1. Ga₂In₃Sn₂(110) surface [C2/m], 9.1 Å thick layer: LDA (VWN) DOS near EF (about ±0.2 eV) 0.418 states/eV per atom
2. Mg3V2O8 [R-3m], (0001) surface, 9.1 Å film: DFT (PBEsol) ionization potential (IP) 7.08 eV
3. CSi₃Sn₂(010) surface [Cm], 3.8 Å thick layer: MS1 conduction band minimum below the vacuum level 4.02 eV
4. GaNiPd [P4/nmm], Zn dopant on a Ga site (Zn_Ga), sublattice concentration 1/8: r2SCAN meta-GGA DOS near EF (about ±0.4 eV) 0.612 states/eV per atom
5. Al₂Ru₃Ta(110) surface [P4/mmm], 8.7 Å thick layer: r2SCAN+SOC calculated bandgap energy 0.00 eV
6. Cd8Hg2TeS3Se6 [Pm]: Stillinger-Weber (force field) incompressibility 54 GPa
7. Zn5CdS5Se [P2]: r2SCAN+D3(BJ)-ATM mean atomic volume 20.7 Å³/atom
8. CaSe₂Y [P4/mmm], S dopant on a Se site (S_Se) (next to 4 Ca and 2 Y), x_S = 25%: vdW-DF-cx DOS near EF (about ±0.4 eV) 0.305 states/eV per atom
9. TiNb5 [Cmmm]: PET-MAD-S 1.6 (machine-learned potential) lowest Γ-point phonon frequency excluding acoustic modes (imaginary reported as negative) 79.51 1/cm
10. AuLaSi [P6̄m2], K dopant on a La site (K_La), sublattice concentration 1/8: DFT (PBEsol) energy of substitution 2.56 eV
11. AgAl₂Cu₄Ni [R3m]: EAM (force field) single-crystal elastic constant C11 166.4 GPa, single-crystal elastic constant C12 92.61 GPa, single-crystal elastic constant C13 71.32 GPa, single-crystal elastic constant C33 180.6 GPa, single-crystal elastic constant C44 15.40 GPa
12. CaScSe₂ [P4/mmm]: HSE06 hybrid DFT DOS near EF (about ±0.4 eV) 0.348 states/eV per atom
13. TaZn₄Zr₅ [P4/mmm], neutral Ta-on-Zn antisite (Ta_Zn) (next to 6 Zn and 8 Zr), 40-atom host supercell: r2SCAN+D3(BJ)-ATM DOS near EF (about ±0.4 eV) 0.806 states/eV per atom
14. MoS₆WZr, neutral S vacancy defect (Vac_S) (next to 1 Mo and 2 Zr) in a sheet, relative to the pure elements, supercell of 27 atoms: DFT (PBEsol) E_form 2.46 eV
15. AlCu₈Ga₃Y₂ [P4̄m2]: DFT (PBEsol) reflectivity at 589 nm 55.38 %, refractive index at a wavelength of 589 nm 3.445, refractive index at a wavelength of 193 nm 1.178, optical extinction coefficient at a wavelength of 193 nm 1.957
16. Mo4GaS8 [F-43m], W substituting for Mo, 25% W: r2SCAN meta-GGA (remark: doubtful: the cells may differ in a second way, such as a distortion that only some of them made, so their differences needn't come from the stated change) DOS near EF (about ±0.4 eV) 0.274 states/eV per atom, spin polarization P close to the Fermi level -17.86 %
17. La₄Ni₃Sb₈ [P4̄m2], neutral Ni vacancy defect (Vac_Ni) (site 2 of 3), 30-atom host supercell: r2SCAN meta-GGA (remark: doubtful) DOS near EF (about ±0.4 eV) 0.568 states/eV per atom
18. Hf₃PdSb₂Zr₃ [P31m]: r2SCAN meta-GGA DOS near EF (about ±0.4 eV) 0.611 states/eV per atom
19. Hg4PoTe3 [Pm-3m]: PET-MAD-S 1.6 (machine-learned potential) mean atomic volume 28.8 Å³/atom
20. Ga₃YZn, (100)-cut slab, ~8 Å thick, outermost Ga replaced by Sn: HSE06 hybrid DFT calculated bandgap energy 0.00 eV
21. Si₂Te₂TiZr [P4mm]: HISS (remark: doubtful: it relaxed to a cell whose proportions differ from the given one's by over 8%) DOS near EF (about ±0.4 eV) 0.197 states/eV per atom
22. MoPd₆Zn [P4/mmm], neutral Mo-on-Zn antisite (Mo_Zn), relative to the pure elements, supercell of 32 atoms: WC (remark: doubtful: it includes the strain energy of another functional's geometry) E_form 2.19 eV
23. CaCu₂Ge(101̄0) surface [P6₃/mmc], 3.6 Å thick layer: r2SCAN meta-GGA (remark: doubtful) DOS near EF (about ±0.2 eV) 0.335 states/eV per atom
24. ordered In₀.₅Ga₀.₅ [Cmmm]: DFT-LDA (remark: doubtful: it includes the strain energy of another functional's geometry) mixing enthalpy (reference states: In and Ga, both in space group I4/mmm) 34.58 meV per atom
25. CoPt₃(112̄0) surface [R3̄m], 6.8 Å thick layer: MEAM (force field) surface formation energy 2.17 J m⁻²
26. CuH₆IrK₂(112̄0) surface [P3̄m1], 11.3 Å thick layer: HSE06 hybrid DFT ionization potential (IP) 4.28 eV
27. AgCuIn₄ [Cccm], Li dopant on a Cu site (Li_Cu), sublattice concentration 1/6: r2SCAN+rVV10 DOS near EF (about ±0.4 eV) 0.341 states/eV per atom
28. Co₄Fe₅Pd [P4/m]: EAM (force field) incompressibility 186 GPa
29. NiPt₂Y₃(010) surface [P2₁/m], 8.7 Å thick layer: DFT (PBEsol) work function Φ 3.59 eV
30. C₈Mo₂Si₃Ti₃ [P3m1], Ga dopant on a Si site (Ga_Si) (site 1 of 3), x_Ga = 16.7%: HSE06 hybrid DFT DOS near EF (about ±0.4 eV) 0.248 states/eV per atom
31. Hf₃S₅Se₃Zr [P3m1], neutral S vacancy defect (Vac_S) (site 5 of 5), relative to the pure elements, supercell of 36 atoms: rVV10 E_form 4.09 eV
32. AsMnORh [P4/nmm], neutral Rh vacancy defect (Vac_Rh), 32-atom host supercell: r2SCAN meta-GGA avg. 1NN radial relaxation around the defect (+ outward, − inward) -0.155 Å, largest host-atom relaxation distance 0.178 Å